According to a study of an altermagnet's splitting in HSE06 (with r2SCAN+U's k-mesh correction), ramsdellite MnO2 (Pnma) (remark: from a coarse k-mesh) has an average altermagnetic spin splitting (HSE06) of 0.038 eV. According to DFT (r2SCAN), ordoñezite (ZnSb$_{2}$O$_{6}$) has a bulk modulus B$_{0}$ of 197 GPa. At the r2SCAN+rVV10 level, HfInBiSe (hafnium indium bismuth selenide) (Cmm2, #35) shows a ΔE$_{f}$ of -0.66 eV per atom. At the DFT (r2SCAN) level, NaCa$_{6}$Ni$_{3}$O$_{12}$ (sodium calcium nickel oxide) (R32, #155) shows a bulk modulus B$_{0}$ of 129 GPa. At the r2SCAN+rVV10 level, O5 P2 (P2$_{1}$/m, #11) shows a bulk modulus B$_{0}$ of 34 GPa. When O5 P2 (amorphous) is measured, the bulk modulus is 25.3 GPa. At the DFT (r2SCAN) level, Mg3O2 (Immm) shows a density of 2.99 g/cm^3, an energy above the convex hull of competing phases of 254 meV/atom and an energy of cohesion of 4.29 eV per atom. According to DFT (r2SCAN), Re$_{6}$RhB (rhenium rhodium boride) (P-6m2, #187) has a total magnetic moment per atom of 0.00 μB per atom. At the PBEsol+DMFT at 600 K with a fixed double counting level, intermetallic LaMgCo$_{2}$ (Pmma, #51) (double counting: fixed, bands: pbesol, kelvin: 600) shows a magnetic-ion share of the DMFT DOS at the gap edge where that share is smaller (0 if gapless or if a wide band sets the gap) of 0.00 %.